Compound & Space group & Case & Theory & Remark & Result \\
\hline
KCu₂TiCl₈ & P-1 & - & r2SCAN+U+rVV10 & - & nearest neighbours (Cu–Cl) 2.23 Å; nearest neighbours (Ti–Cl) 2.29 Å; nearest neighbours (K–Cl) 3.09 Å \\
KNaNp2Br8 & P-1 & - & r2SCAN+U & - & mean Bader charge (K) 0.85 e; mean Bader charge (Na) 0.89 e; mean Bader charge (Np) 2.02 e; mean Bader charge (Br) -0.72 e \\
NpCCl & C2/m & - & r2SCAN+rVV10 & - & nearest neighbours (C–C) 1.36 Å; nearest neighbours (Np–C) 2.31 Å; nearest neighbours (Np–Cl) 2.83 Å \\
CaAg₂ & Imma & - & r2SCAN & metallic, and in good metals electrons carry most of the heat & electronic thermal conductivity by Wiedemann Franz at 300 K 95 W/(m K); bulk over shear modulus 3.28; longitudinal sound speed 3.57 km/s; transverse sound speed 1.66 km/s; mean sound speed 1.87 km/s; Debye temperature 196 K; minimum lattice thermal conductivity 0.47 W/(m K) \\
CrSeBr & Pmmn & - & r2SCAN+rVV10 & - & electron effective mass 0.62 electron masses \\
AgScSnSe₄ & Imma & 119Sn Mössbauer resonance & r2SCAN+rVV10 & - & isomer shift against CaSnO3 or SnO2 (Sn) 1.51 mm/s; quadrupole splitting (Sn) 0.22 mm/s; field gradient Vzz (Sn) -2.42 ×10²¹ V/m²; field gradient's asymmetry (Sn) 0.83 \\
Ni₈ZnGe₂ & C2/m & - & r2SCAN & - & width of hyperbolic range 0.00 eV; mean interband ε2 from 800 to 2500 nm 44 \\
Tl₄Cd₃F₁₀ & I4/mmm & - & r2SCAN & - & nearest neighbours (Cd–F) 2.21 Å; nearest neighbours (Tl–F) 2.59 Å \\